Computed values

crystal & space group & system & functional & remark & highest phonon wavenumber at q = 0 (without LO–TO splitting) [cm^-1] \\
\hline
Ga2AlP2As & P-3m1 & at 6 GPa & HSE & without LO-TO splitting & 322 \\